AFQMC on cohesion (with the RPA's size correction) run on orthorhombic sodium gold arsenide (Na2AuAs) (Cmcm) finished: AFQMC cohesive energy = 2.70 eV atom⁻¹, fraction of the cohesive energy due to electron correlation = 53 %
AFQMC on cohesion (with the RPA's size correction) run on cubic barium strontium tungsten oxide (Ba2SrWO6) (Fm-3m) finished: AFQMC cohesive energy = 6.05 eV atom⁻¹, fraction of the cohesive energy due to electron correlation = 41 %
AFQMC on cohesion (with the RPA's size correction) run on monoclinic Ge2MoO7 (C2) finished: AFQMC cohesive energy = 5.10 eV atom⁻¹, fraction of the cohesive energy due to electron correlation = 51 %
AFQMC on cohesion (with the RPA's size correction) run on tetragonal strontium tin selenide (SrSnSe2) (P4/mmm) finished: AFQMC cohesive energy = 3.98 eV atom⁻¹, fraction of the cohesive energy due to electron correlation = 41 %
AFQMC on cohesion (with the RPA's size correction) run on orthorhombic Zn2AsN3 (Imm2) finished: AFQMC cohesive energy = 3.48 eV atom⁻¹, fraction of the cohesive energy due to electron correlation = 62 %
AFQMC on cohesion (with the RPA's size correction) run on tetragonal silver scandium sulfide (AgScS2) (I4_1md) finished: AFQMC cohesive energy = 4.56 eV atom⁻¹, fraction of the cohesive energy due to electron correlation = 37 %
AFQMC on cohesion (with the RPA's size correction) run on rocksalt BaS finished: AFQMC cohesive energy = 4.90 eV atom⁻¹, fraction of the cohesive energy due to electron correlation = 28 % [expt.: cohesive energy = 214.6 kcal/mol (rock salt)]
AFQMC on cohesion (with the RPA's size correction) run on orthorhombic barium calcium zirconium oxide (BaCaZr2O6) (Imm2) finished: AFQMC cohesive energy = 6.85 eV atom⁻¹, fraction of the cohesive energy due to electron correlation = 32 %
AFQMC on cohesion (with the RPA's size correction) run on rhombohedral potassium mercury phosphide (K4HgP2) (R-3m) finished: AFQMC cohesive energy = 2.02 eV atom⁻¹, fraction of the cohesive energy due to electron correlation = 56 %
AFQMC on cohesion (with the RPA's size correction) run on monoclinic calcium zinc oxide (CaZn3O4) (Cm) finished: AFQMC cohesive energy = 4.10 eV atom⁻¹, fraction of the cohesive energy due to electron correlation = 38 %
AFQMC on cohesion (with the RPA's size correction) run on monoclinic HgGaTeSeI (Cm) finished: AFQMC cohesive energy = 2.42 eV atom⁻¹, fraction of the cohesive energy due to electron correlation = 53 %
AFQMC on cohesion (with the RPA's size correction) run on Mg2TiNbO5N (P1) finished: AFQMC cohesive energy = 6.05 eV atom⁻¹, fraction of the cohesive energy due to electron correlation = 40 %